Relaxed structures from a DFT study of V on Si's site at the C core of the basal 90° Shockley partial in SiC (P63mc)

They can include metastable forms and reference structures, such as a clean host or a free molecule. Learned potentials proposed many of the starting structures, and made any amorphous part.

The defect in the dipole's cell (C448Si447V, net moment 1 μB), relaxed in r2SCAN:
896
Lattice="19.5304 -20.1947 -1.4829 17.7455 20.1947 1.5496 0 0 12.3107" pbc="T T T"
C 7.018 -2.974 -0.089
Si 5.322 -2.261 -0.089
C 19.105 -17.97 -0.031
Si 20.904 -17.347 -0.03
C 20.986 -15.451 -0.007
C 15.69 -15.425 -0.013
Si 17.464 -14.802 -0.007
Si 22.779 -14.827 0
C 17.5 -12.908 0.014
C 22.816 -12.92 0.025
Si 15.737 -12.277 0.015
Si 21.043 -12.286 0.023
Si 26.389 -12.31 0.047
C 10.429 -10.417 0.023
C 15.736 -10.397 0.033
C 21.052 -10.39 0.041
Si 13.963 -9.78 0.032
Si 19.273 -9.76 0.041
C 8.647 -7.953 0.005
C 13.941 -7.902 0.05
Si 10.42 -7.359 0.035
C 31.813 -5.315 0.028
Si 6.937 -4.855 -0.037
Si 28.179 -4.573 0.037
C 33.736 -2.811 -0.006
C 28.169 -2.6 0.002
Si 31.968 -2.149 -0.022
C 26.399 -10.392 0.053
Si 24.619 -9.745 0.05
C 19.25 -7.863 0.06
C 24.615 -7.828 0.065
C 29.973 -7.822 0.052
Si 15.696 -7.259 0.059
Si 21.022 -7.23 0.066
Si 26.399 -7.175 0.067
C 10.41 -5.51 0.056
C 15.643 -5.375 0.082
C 20.967 -5.338 0.087
C 26.383 -5.254 0.081
Si 12.133 -4.816 0.078
Si 17.391 -4.727 0.088
Si 22.736 -4.692 0.095
C 12.067 -2.924 0.121
C 17.274 -2.835 0.112
C 22.619 -2.798 0.125
Si 10.295 -2.403 0.131
Si 15.478 -2.218 0.12
Si 20.791 -2.187 0.118
Si 26.224 -2.074 0.132
C 15.247 -0.333 0.147
C 20.574 -0.303 0.137
Si 18.767 0.323 0.126
Si 13.417 0.28 0.187
Si 24.046 0.369 0.195
C 25.84 -0.219 0.301
C 9.796 -0.55 0.397
C 8.244 -0.586 1.206
C 29.622 -0.194 1.303
C 2.918 -0.32 1.431
Si 4.75 0.286 1.381
Si 31.412 0.386 1.426
C 4.943 2.182 1.439
Si 6.786 2.775 1.439
Si 18.247 -17.334 1.51
C 23.658 -15.469 1.536
C 18.33 -15.442 1.529
Si 14.834 -14.777 1.529
Si 20.112 -14.813 1.535
C 14.857 -12.895 1.55
Si 7.766 -7.352 1.538
C 7.779 -5.494 1.521
C 4.433 -2.888 1.46
C 30.999 -2.758 1.531
Si 7.874 -2.42 1.465
Si 2.711 -2.215 1.459
Si 34.67 -2.185 1.527
Si 29.209 -2.05 1.501
C 34.881 -0.291 1.491
Si 36.685 0.332 1.504
C 31.587 2.275 1.499
Si 33.362 2.881 1.513
Si 28.166 3.02 1.525
C 6.821 4.688 1.5
C 28.179 4.868 1.541
Si 29.949 5.45 1.539
Si 10.43 10.442 1.544
C 15.8 12.31 1.531
C 21.1 12.282 1.535
Si 17.584 12.931 1.529
Si 22.872 12.885 1.536
Si 12.242 12.977 1.529
C 17.645 14.824 1.508
C 22.91 14.763 1.513
Si 14.1 15.486 1.504
Si 19.436 15.45 1.504
C 19.556 17.347 1.475
Si 17.813 17.995 1.474
C 20.152 -12.913 1.557
C 25.488 -12.939 1.579
Si 13.092 -12.273 1.551
Si 18.384 -12.283 1.557
Si 23.712 -12.293 1.569
C 13.088 -10.407 1.567
C 18.389 -10.394 1.575
C 23.725 -10.387 1.585
Si 11.313 -9.808 1.565
Si 16.614 -9.765 1.575
Si 21.942 -9.754 1.584
Si 27.291 -9.744 1.595
C 11.301 -7.946 1.574
C 16.588 -7.875 1.594
C 21.928 -7.85 1.602
C 27.296 -7.815 1.602
Si 13.053 -7.298 1.589
Si 18.352 -7.243 1.601
Si 23.706 -7.208 1.607
Si 29.08 -7.168 1.59
C 13.015 -5.422 1.613
C 18.294 -5.355 1.623
C 23.664 -5.309 1.627
C 29.092 -5.233 1.577
Si 9.544 -4.92 1.597
Si 14.749 -4.751 1.624
Si 20.053 -4.713 1.63
Si 30.924 -4.658 1.564
Si 25.445 -4.644 1.631
C 10.503 2.096 1.64
C 15.936 2.202 1.645
C 21.248 2.229 1.644
C 26.43 2.389 1.638
Si 12.3 2.773 1.641
Si 17.699 2.837 1.637
Si 22.986 2.876 1.645
C 12.237 4.676 1.601
C 17.614 4.726 1.61
C 22.921 4.76 1.61
Si 8.629 5.296 1.559
Si 14.021 5.333 1.601
Si 19.379 5.364 1.606
Si 24.663 5.43 1.596
C 8.638 7.227 1.555
C 13.993 7.241 1.578
C 19.339 7.257 1.583
C 24.643 7.3 1.577
C 29.954 7.319 1.559
Si 12.206 7.869 1.569
Si 17.558 7.879 1.578
Si 22.869 7.893 1.579
Si 28.18 7.92 1.562
C 12.207 9.782 1.551
C 17.55 9.77 1.557
C 22.856 9.765 1.563
Si 15.776 10.408 1.551
Si 21.089 10.396 1.557
Si 26.397 10.378 1.565
C 9.557 -3.084 1.656
C 14.642 -2.858 1.653
C 19.932 -2.82 1.654
C 25.35 -2.745 1.668
Si 12.854 -2.26 1.67
Si 18.123 -2.201 1.652
Si 23.485 -2.156 1.668
C 12.536 -0.379 1.741
C 17.916 -0.316 1.666
C 23.217 -0.278 1.72
Si 16.101 0.309 1.675
Si 21.417 0.338 1.68
Si 10.653 0.198 1.861
Si 26.623 0.544 1.883
Si 7.44 0.223 2.778
Si 28.833 0.548 2.807
C 5.595 -0.363 2.903
C 19.104 -17.97 3.047
Si 20.903 -17.345 3.049
Si 6.93 -4.862 3.05
C 7 -2.991 3.006
Si 5.323 -2.258 2.986
C 32.238 -0.262 2.979
Si 2.066 0.321 2.97
Si 34.037 0.349 3.025
C 7.676 2.112 2.977
C 2.241 2.213 2.989
C 29.009 2.394 3.043
Si 4.058 2.827 2.982
Si 30.768 2.943 3.045
Si 5.93 5.339 3.037
C 14.976 14.842 3.047
C 20.288 14.803 3.048
Si 22.068 15.416 3.046
Si 16.779 15.465 3.043
C 16.896 17.363 3.018
C 20.985 -15.451 3.071
C 15.69 -15.425 3.064
Si 17.464 -14.802 3.071
Si 22.777 -14.826 3.078
C 17.5 -12.908 3.092
C 22.815 -12.92 3.103
Si 15.737 -12.277 3.092
Si 21.042 -12.286 3.1
Si 26.389 -12.31 3.125
C 10.429 -10.417 3.1
C 15.736 -10.397 3.11
C 21.052 -10.39 3.119
C 26.4 -10.393 3.131
Si 13.963 -9.78 3.109
Si 19.272 -9.76 3.118
Si 24.619 -9.746 3.128
C 8.648 -7.953 3.082
C 13.941 -7.9 3.125
C 19.25 -7.863 3.137
C 24.615 -7.829 3.143
C 29.973 -7.822 3.13
Si 10.42 -7.358 3.113
Si 15.696 -7.259 3.135
Si 21.022 -7.23 3.143
Si 26.399 -7.175 3.144
C 10.411 -5.508 3.135
C 31.813 -5.315 3.106
Si 28.179 -4.573 3.114
C 33.736 -2.811 3.072
C 28.169 -2.6 3.08
Si 31.968 -2.149 3.056
C 34.207 2.239 3.05
Si 9.538 2.697 3.137
C 9.527 4.63 3.117
C 14.935 4.71 3.146
C 20.275 4.737 3.15
C 25.545 4.831 3.136
C 30.813 4.816 3.073
Si 11.32 5.3 3.13
Si 16.709 5.353 3.143
Si 22.03 5.381 3.145
Si 27.301 5.465 3.091
C 11.311 7.223 3.109
C 16.671 7.252 3.12
C 21.995 7.266 3.122
C 27.295 7.326 3.099
Si 9.531 7.87 3.094
Si 14.885 7.874 3.114
Si 20.219 7.882 3.118
Si 25.52 7.911 3.112
C 9.537 9.793 3.084
C 14.882 9.773 3.093
C 20.207 9.766 3.099
C 25.511 9.772 3.105
Si 13.105 10.419 3.087
Si 18.438 10.403 3.093
Si 23.738 10.384 3.099
C 13.127 12.331 3.071
C 18.457 12.298 3.071
C 23.739 12.258 3.08
Si 14.92 12.945 3.067
Si 20.233 12.916 3.07
C 15.643 -5.375 3.158
C 20.967 -5.338 3.164
C 26.383 -5.254 3.159
Si 12.137 -4.819 3.158
Si 17.39 -4.727 3.165
Si 22.737 -4.692 3.172
C 12.079 -2.933 3.203
C 17.273 -2.834 3.188
C 22.619 -2.799 3.202
Si 10.316 -2.403 3.226
Si 15.475 -2.219 3.194
Si 20.791 -2.187 3.195
Si 26.224 -2.074 3.21
C 15.24 -0.334 3.218
C 20.574 -0.303 3.214
Si 18.767 0.323 3.202
C 13.241 2.17 3.19
C 18.604 2.215 3.18
C 23.866 2.26 3.19
Si 15.016 2.817 3.178
Si 20.356 2.851 3.178
Si 25.57 2.97 3.175
Si 13.406 0.277 3.259
Si 24.046 0.369 3.273
C 25.84 -0.219 3.379
C 9.881 -0.567 3.514
C 8.299 -0.555 4.178
C 29.622 -0.194 4.381
C 4.433 -2.879 4.535
Si 7.886 -2.39 4.522
Si 2.709 -2.215 4.536
C 2.923 -0.319 4.502
Si 4.745 0.294 4.461
Si 31.412 0.386 4.504
C 4.935 2.185 4.517
Si 6.773 2.777 4.522
C 18.002 19.891 4.529
Si 18.247 -17.333 4.588
C 23.658 -15.469 4.614
C 18.33 -15.441 4.608
Si 14.834 -14.777 4.607
Si 20.112 -14.813 4.614
C 14.857 -12.895 4.628
C 20.152 -12.913 4.635
Si 13.092 -12.273 4.628
Si 18.384 -12.283 4.635
Si 23.712 -12.293 4.647
C 13.088 -10.407 4.644
Si 11.313 -9.808 4.642
Si 7.767 -7.354 4.616
C 7.78 -5.498 4.6
Si 30.924 -4.658 4.642
C 30.999 -2.758 4.608
Si 34.67 -2.185 4.606
Si 29.209 -2.05 4.578
C 34.879 -0.291 4.57
Si 36.682 0.333 4.584
C 31.587 2.275 4.577
Si 33.362 2.881 4.591
Si 28.166 3.02 4.603
C 6.819 4.683 4.575
C 28.179 4.868 4.618
Si 8.626 5.291 4.638
Si 29.949 5.45 4.617
C 8.636 7.223 4.632
C 29.954 7.319 4.636
Si 12.204 7.867 4.646
Si 28.18 7.92 4.64
C 12.207 9.78 4.628
C 17.55 9.77 4.635
C 22.856 9.765 4.64
Si 10.43 10.442 4.622
Si 15.776 10.408 4.629
Si 21.088 10.395 4.634
Si 26.397 10.379 4.643
C 15.8 12.31 4.609
C 21.099 12.28 4.613
Si 17.584 12.931 4.606
Si 22.87 12.882 4.615
Si 12.242 12.977 4.607
C 17.644 14.824 4.586
C 22.906 14.757 4.593
Si 14.099 15.486 4.582
Si 19.434 15.45 4.582
C 19.552 17.347 4.554
Si 17.809 17.995 4.553
C 25.488 -12.941 4.656
C 18.389 -10.394 4.653
C 23.725 -10.387 4.663
Si 16.614 -9.765 4.653
Si 21.942 -9.754 4.662
Si 27.292 -9.744 4.673
C 11.302 -7.947 4.651
C 16.588 -7.876 4.671
C 21.927 -7.85 4.679
C 27.296 -7.816 4.68
Si 13.054 -7.3 4.666
Si 18.352 -7.243 4.678
Si 23.706 -7.208 4.685
Si 29.08 -7.168 4.668
C 13.019 -5.426 4.691
C 18.294 -5.355 4.7
C 23.664 -5.309 4.705
C 29.092 -5.233 4.655
Si 9.541 -4.918 4.675
Si 14.752 -4.753 4.702
Si 20.053 -4.713 4.707
Si 25.445 -4.644 4.709
C 9.555 -3.086 4.735
C 14.651 -2.86 4.732
C 19.932 -2.821 4.73
C 25.35 -2.745 4.746
Si 12.867 -2.261 4.75
Si 18.123 -2.201 4.728
Si 23.485 -2.156 4.746
C 17.915 -0.316 4.74
Si 16.1 0.309 4.749
C 10.508 2.087 4.719
C 15.936 2.201 4.721
C 21.248 2.229 4.722
C 26.43 2.389 4.716
Si 12.302 2.771 4.718
Si 17.699 2.837 4.714
Si 22.986 2.876 4.722
C 12.237 4.674 4.678
C 17.614 4.726 4.687
C 22.921 4.76 4.688
Si 14.02 5.332 4.678
Si 19.379 5.364 4.684
Si 24.663 5.43 4.674
C 13.992 7.24 4.655
C 19.339 7.257 4.661
C 24.643 7.3 4.655
Si 17.558 7.879 4.656
Si 22.869 7.893 4.657
C 12.571 -0.378 4.829
C 23.217 -0.279 4.797
Si 21.416 0.338 4.757
Si 10.7 0.187 4.953
Si 26.623 0.544 4.961
Si 7.488 0.213 5.816
Si 28.833 0.548 5.884
C 5.618 -0.359 5.966
Si 2.072 0.321 6.049
C 7.683 2.11 6.046
C 19.105 -17.97 6.126
Si 20.904 -17.346 6.128
C 20.985 -15.451 6.15
C 15.69 -15.425 6.142
Si 17.464 -14.802 6.149
Si 6.934 -4.854 6.123
C 7.011 -2.98 6.073
Si 5.332 -2.254 6.059
Si 31.968 -2.149 6.134
C 32.238 -0.262 6.057
Si 34.037 0.349 6.103
C 2.241 2.213 6.067
C 34.207 2.239 6.128
C 29.009 2.394 6.12
Si 4.055 2.828 6.063
Si 30.768 2.943 6.123
Si 5.93 5.338 6.114
C 13.127 12.33 6.148
C 18.457 12.298 6.149
Si 14.92 12.945 6.144
Si 20.233 12.917 6.148
C 14.976 14.842 6.125
C 20.288 14.805 6.126
Si 22.068 15.419 6.123
Si 16.778 15.465 6.121
C 16.895 17.363 6.097
Si 22.778 -14.827 6.157
C 17.5 -12.908 6.17
C 22.815 -12.921 6.181
Si 15.737 -12.277 6.17
Si 21.042 -12.286 6.178
Si 26.389 -12.31 6.202
C 10.429 -10.417 6.178
C 15.737 -10.397 6.188
C 21.052 -10.39 6.196
C 26.4 -10.393 6.208
Si 13.964 -9.781 6.187
Si 19.272 -9.76 6.196
Si 24.619 -9.746 6.206
C 8.649 -7.954 6.16
C 13.942 -7.903 6.203
C 19.25 -7.863 6.215
C 24.615 -7.829 6.221
C 29.973 -7.822 6.207
Si 10.421 -7.359 6.19
Si 15.697 -7.26 6.213
Si 21.022 -7.23 6.221
Si 26.399 -7.175 6.222
C 10.413 -5.51 6.211
C 15.645 -5.376 6.236
C 20.967 -5.338 6.242
C 26.383 -5.254 6.236
C 31.813 -5.315 6.184
Si 12.14 -4.822 6.234
Si 17.392 -4.728 6.243
Si 22.736 -4.692 6.25
Si 28.179 -4.573 6.192
C 33.736 -2.811 6.151
C 28.169 -2.6 6.157
Si 9.545 2.693 6.213
C 9.528 4.628 6.194
C 14.936 4.71 6.223
C 20.275 4.737 6.228
C 25.545 4.831 6.213
C 30.813 4.816 6.15
Si 11.32 5.298 6.208
Si 16.709 5.353 6.221
Si 22.03 5.381 6.222
Si 27.301 5.465 6.168
C 11.311 7.222 6.187
C 16.671 7.252 6.198
C 21.995 7.266 6.199
C 27.295 7.325 6.177
Si 9.531 7.869 6.172
Si 14.885 7.874 6.191
Si 20.219 7.882 6.196
Si 25.52 7.911 6.19
C 9.537 9.792 6.161
C 14.882 9.773 6.171
C 20.207 9.766 6.177
C 25.511 9.771 6.183
Si 13.105 10.418 6.164
Si 18.438 10.403 6.17
Si 23.738 10.383 6.177
C 23.739 12.256 6.159
C 12.087 -2.938 6.279
C 17.278 -2.836 6.265
C 22.619 -2.798 6.28
Si 10.325 -2.409 6.299
Si 15.484 -2.22 6.272
Si 20.791 -2.187 6.273
Si 26.224 -2.074 6.288
C 15.256 -0.334 6.297
C 20.573 -0.304 6.291
Si 13.432 0.278 6.338
Si 18.766 0.322 6.279
C 13.245 2.17 6.268
C 18.604 2.215 6.257
C 23.866 2.26 6.268
Si 15.019 2.818 6.255
Si 20.356 2.85 6.255
Si 25.569 2.97 6.253
Si 24.045 0.369 6.35
C 25.84 -0.219 6.456
C 9.903 -0.574 6.585
C 8.324 -0.557 7.224
C 29.621 -0.194 7.459
Si 4.766 0.293 7.537
C 4.439 -2.876 7.61
Si 7.896 -2.386 7.592
Si 2.715 -2.214 7.613
C 2.937 -0.319 7.578
C 34.881 -0.291 7.648
Si 31.412 0.386 7.582
C 4.941 2.185 7.594
Si 6.777 2.775 7.595
C 6.821 4.682 7.65
C 19.554 17.348 7.632
Si 17.81 17.995 7.631
C 18.007 19.891 7.606
Si 18.247 -17.333 7.666
C 23.66 -15.472 7.692
C 18.33 -15.441 7.685
Si 14.834 -14.777 7.684
Si 20.112 -14.813 7.691
C 14.858 -12.895 7.705
C 20.152 -12.913 7.713
C 25.489 -12.94 7.733
Si 13.092 -12.273 7.706
Si 18.384 -12.283 7.713
Si 23.713 -12.293 7.725
C 13.089 -10.407 7.722
C 18.389 -10.394 7.731
C 23.725 -10.387 7.74
Si 11.314 -9.809 7.719
Si 16.614 -9.766 7.731
Si 21.942 -9.754 7.739
C 11.303 -7.948 7.729
C 16.588 -7.876 7.75
Si 7.767 -7.353 7.693
Si 13.055 -7.302 7.743
Si 29.08 -7.168 7.745
C 7.78 -5.497 7.675
C 29.092 -5.233 7.733
Si 9.543 -4.922 7.75
Si 30.924 -4.658 7.719
C 30.999 -2.758 7.686
Si 34.67 -2.185 7.683
Si 29.208 -2.05 7.656
Si 36.686 0.333 7.662
C 31.587 2.275 7.654
Si 33.361 2.882 7.669
Si 28.166 3.02 7.681
C 28.179 4.868 7.696
Si 8.627 5.291 7.715
Si 29.949 5.45 7.694
C 8.637 7.223 7.71
C 13.992 7.241 7.733
C 19.339 7.257 7.738
C 24.643 7.3 7.733
C 29.955 7.319 7.714
Si 12.205 7.867 7.724
Si 17.559 7.879 7.733
Si 22.869 7.893 7.735
Si 28.18 7.92 7.717
C 12.207 9.78 7.706
C 17.55 9.771 7.713
C 22.856 9.764 7.718
Si 10.43 10.442 7.699
Si 15.776 10.408 7.706
Si 21.089 10.395 7.712
Si 26.398 10.378 7.721
C 15.8 12.31 7.686
C 21.1 12.282 7.691
Si 17.584 12.931 7.684
Si 22.871 12.885 7.692
Si 12.242 12.977 7.684
C 17.644 14.824 7.664
C 22.908 14.762 7.669
Si 14.099 15.486 7.66
Si 19.435 15.451 7.66
Si 27.292 -9.744 7.75
C 21.927 -7.85 7.757
C 27.296 -7.815 7.757
Si 18.352 -7.243 7.757
Si 23.706 -7.208 7.763
C 13.023 -5.43 7.767
C 18.294 -5.355 7.778
C 23.664 -5.309 7.783
Si 14.755 -4.755 7.779
Si 20.053 -4.714 7.785
Si 25.444 -4.644 7.786
C 9.562 -3.092 7.808
C 14.658 -2.862 7.808
C 19.933 -2.821 7.809
C 25.35 -2.745 7.824
Si 12.878 -2.266 7.824
Si 18.124 -2.202 7.807
Si 23.485 -2.156 7.823
C 17.918 -0.317 7.821
Si 16.105 0.309 7.83
Si 21.416 0.338 7.835
C 10.514 2.08 7.797
C 15.938 2.201 7.8
C 21.248 2.229 7.8
C 26.43 2.389 7.794
Si 12.305 2.77 7.795
Si 17.7 2.837 7.792
Si 22.986 2.876 7.8
C 12.238 4.674 7.756
C 17.614 4.726 7.765
C 22.921 4.76 7.765
Si 14.021 5.333 7.756
Si 19.379 5.364 7.762
Si 24.663 5.43 7.751
C 12.593 -0.382 7.901
C 23.216 -0.279 7.875
Si 10.736 0.174 8.017
Si 26.623 0.544 8.038
Si 7.51 0.22 8.869
C 5.642 -0.361 9.047
Si 28.832 0.548 8.962
C 7.014 -2.979 9.144
Si 5.337 -2.254 9.137
C 32.238 -0.262 9.134
Si 2.082 0.32 9.126
C 7.688 2.114 9.122
C 2.246 2.212 9.146
Si 4.063 2.823 9.145
C 19.106 -17.97 9.202
Si 20.905 -17.347 9.205
C 20.986 -15.452 9.227
C 15.69 -15.425 9.22
Si 17.464 -14.802 9.227
Si 22.779 -14.828 9.234
C 17.5 -12.908 9.248
Si 15.737 -12.277 9.248
C 8.648 -7.954 9.237
Si 6.936 -4.854 9.198
C 33.736 -2.811 9.228
C 28.169 -2.6 9.235
Si 31.968 -2.149 9.212
Si 34.037 0.349 9.18
C 34.207 2.239 9.206
C 29.009 2.394 9.198
Si 30.768 2.943 9.201
C 30.813 4.816 9.228
Si 5.932 5.337 9.192
Si 27.301 5.465 9.246
Si 9.532 7.87 9.249
C 9.538 9.793 9.238
C 14.882 9.773 9.248
Si 13.105 10.419 9.242
Si 18.438 10.403 9.248
C 13.127 12.331 9.225
C 18.458 12.299 9.227
C 23.74 12.257 9.235
Si 14.92 12.946 9.222
Si 20.234 12.918 9.225
C 14.976 14.842 9.202
C 20.29 14.806 9.203
Si 22.071 15.421 9.2
Si 16.779 15.466 9.199
C 16.896 17.363 9.175
C 22.816 -12.921 9.258
Si 21.043 -12.287 9.256
Si 26.39 -12.31 9.279
C 10.429 -10.417 9.256
C 15.736 -10.397 9.266
C 21.052 -10.391 9.274
C 26.399 -10.392 9.285
Si 13.963 -9.78 9.265
Si 19.273 -9.76 9.274
Si 24.619 -9.745 9.283
C 13.941 -7.902 9.283
C 19.25 -7.863 9.293
C 24.615 -7.828 9.298
C 29.973 -7.822 9.285
Si 10.421 -7.36 9.267
Si 15.696 -7.26 9.292
Si 21.022 -7.23 9.299
Si 26.399 -7.175 9.3
C 10.416 -5.511 9.287
C 15.644 -5.376 9.315
C 20.967 -5.338 9.32
C 26.383 -5.254 9.314
C 31.813 -5.315 9.261
Si 12.147 -4.829 9.31
Si 17.392 -4.728 9.321
Si 22.736 -4.692 9.328
Si 28.179 -4.573 9.27
C 17.277 -2.835 9.345
C 13.247 2.171 9.346
C 18.604 2.215 9.336
C 23.866 2.26 9.345
Si 9.547 2.698 9.286
Si 15.02 2.819 9.333
Si 20.356 2.851 9.333
Si 25.569 2.97 9.33
C 9.53 4.631 9.27
C 14.936 4.711 9.301
C 20.275 4.737 9.305
C 25.545 4.831 9.291
Si 11.322 5.3 9.285
Si 16.71 5.354 9.298
Si 22.03 5.381 9.3
C 11.312 7.224 9.264
C 16.672 7.252 9.275
C 21.995 7.266 9.277
C 27.295 7.325 9.255
Si 14.885 7.874 9.269
Si 20.219 7.883 9.274
Si 25.52 7.911 9.268
C 20.207 9.766 9.254
C 25.511 9.771 9.261
Si 23.738 10.384 9.254
C 12.104 -2.95 9.352
C 22.619 -2.799 9.358
Si 10.351 -2.432 9.363
Si 15.482 -2.22 9.352
Si 20.791 -2.187 9.351
Si 26.224 -2.074 9.365
C 15.255 -0.335 9.379
C 20.573 -0.304 9.37
Si 13.431 0.28 9.418
Si 18.767 0.322 9.359
Si 24.045 0.369 9.428
C 25.84 -0.219 9.534
C 9.961 -0.608 9.623
C 8.458 -0.576 10.188
C 29.621 -0.194 10.537
Si 4.791 0.284 10.632
Si 18.247 -17.333 10.743
C 4.44 -2.884 10.684
Si 7.907 -2.39 10.655
Si 2.718 -2.216 10.69
Si 29.208 -2.05 10.734
C 2.944 -0.321 10.656
C 34.882 -0.291 10.724
Si 36.686 0.333 10.738
Si 31.412 0.386 10.659
C 4.95 2.179 10.677
C 31.587 2.275 10.732
Si 6.79 2.771 10.689
Si 33.361 2.881 10.746
C 6.823 4.686 10.726
C 17.645 14.824 10.741
C 22.91 14.761 10.745
Si 14.099 15.486 10.738
Si 19.436 15.451 10.737
C 19.556 17.349 10.708
Si 17.813 17.996 10.708
C 18.012 19.891 10.683
C 23.661 -15.471 10.769
C 18.33 -15.442 10.762
Si 14.834 -14.777 10.762
Si 20.112 -14.813 10.768
C 14.857 -12.895 10.783
C 20.152 -12.913 10.79
C 25.49 -12.941 10.811
Si 13.092 -12.273 10.784
Si 18.384 -12.283 10.79
Si 23.713 -12.293 10.802
C 13.088 -10.407 10.8
C 18.389 -10.394 10.809
C 23.725 -10.387 10.818
Si 11.313 -9.808 10.797
Si 16.614 -9.765 10.809
Si 21.942 -9.754 10.817
Si 27.292 -9.743 10.828
C 11.302 -7.947 10.808
C 16.588 -7.876 10.828
C 21.927 -7.85 10.835
C 27.296 -7.815 10.835
Si 7.767 -7.354 10.77
Si 13.054 -7.3 10.824
Si 18.352 -7.243 10.835
Si 23.706 -7.208 10.84
Si 29.08 -7.168 10.823
C 7.781 -5.498 10.751
C 29.092 -5.233 10.81
Si 9.544 -4.925 10.826
Si 30.924 -4.658 10.797
C 30.999 -2.758 10.764
Si 34.671 -2.185 10.76
Si 28.166 3.02 10.758
C 12.239 4.676 10.833
C 17.614 4.726 10.843
C 22.921 4.76 10.843
C 28.179 4.868 10.774
Si 8.63 5.296 10.793
Si 14.022 5.333 10.833
Si 19.379 5.365 10.839
Si 24.663 5.43 10.829
Si 29.949 5.45 10.772
C 8.638 7.227 10.786
C 13.993 7.241 10.81
C 19.339 7.257 10.816
C 24.643 7.3 10.81
C 29.954 7.319 10.792
Si 12.206 7.87 10.801
Si 17.559 7.88 10.811
Si 22.869 7.893 10.812
Si 28.18 7.92 10.795
C 12.207 9.782 10.783
C 17.55 9.771 10.79
C 22.856 9.765 10.796
Si 10.43 10.442 10.777
Si 15.776 10.408 10.784
Si 21.089 10.396 10.79
Si 26.397 10.378 10.798
C 15.8 12.31 10.764
C 21.1 12.282 10.768
Si 17.585 12.932 10.762
Si 22.872 12.885 10.769
Si 12.242 12.977 10.762
C 13.019 -5.426 10.85
C 18.294 -5.355 10.857
C 23.664 -5.309 10.86
Si 14.752 -4.753 10.859
Si 20.053 -4.713 10.863
Si 25.445 -4.644 10.864
C 9.566 -3.095 10.875
C 14.65 -2.859 10.89
C 19.932 -2.821 10.887
C 25.35 -2.745 10.902
Si 12.867 -2.261 10.904
Si 18.124 -2.201 10.886
Si 23.485 -2.156 10.901
C 17.917 -0.316 10.9
Si 16.103 0.309 10.911
Si 21.416 0.338 10.913
C 10.509 2.091 10.872
C 15.936 2.202 10.879
C 21.248 2.229 10.878
C 26.43 2.389 10.871
Si 12.306 2.772 10.872
Si 17.7 2.837 10.87
Si 22.986 2.876 10.878
C 12.576 -0.375 10.984
C 23.217 -0.278 10.953
Si 10.701 0.195 11.078
Si 26.623 0.544 11.116
V 7.625 0.154 11.904
Si 28.833 0.548 12.04
C 5.591 -0.4 12.167
C 32.238 -0.262 12.211
Si 2.078 0.318 12.202
C 2.245 2.211 12.221
C 7.721 2.178 12.217
Si 4.062 2.823 12.22
Si 34.037 0.349 12.257
C 34.207 2.239 12.283
C 29.009 2.394 12.276
Si 30.768 2.943 12.278
C 9.543 4.651 12.348
C 30.813 4.816 12.306
Si 5.933 5.336 12.27
Si 27.301 5.465 12.324
C 11.315 7.23 12.342
C 27.295 7.326 12.333
Si 9.533 7.871 12.327
Si 14.885 7.874 12.347
Si 25.52 7.911 12.345
C 9.538 9.793 12.316
C 14.882 9.773 12.326
C 20.207 9.766 12.332
C 25.511 9.772 12.338
Si 13.105 10.419 12.32
Si 18.438 10.403 12.326
Si 23.738 10.384 12.332
C 13.127 12.331 12.303
C 18.458 12.298 12.304
C 23.739 12.257 12.313
Si 14.92 12.946 12.3
Si 20.234 12.917 12.303
C 14.976 14.842 12.28
C 20.29 14.805 12.28
Si 22.071 15.419 12.275
Si 16.779 15.465 12.276
C 16.896 17.363 12.251
C 13.242 2.172 12.426
C 18.604 2.215 12.413
C 23.866 2.26 12.423
Si 9.55 2.724 12.37
Si 15.017 2.819 12.412
Si 20.356 2.851 12.411
Si 25.57 2.97 12.408
C 14.935 4.711 12.379
C 20.275 4.737 12.383
C 25.545 4.831 12.369
Si 11.327 5.31 12.363
Si 16.709 5.353 12.376
Si 22.03 5.381 12.378
C 16.671 7.252 12.353
C 21.996 7.267 12.355
Si 20.219 7.883 12.352
C 18.009 19.89 13.758
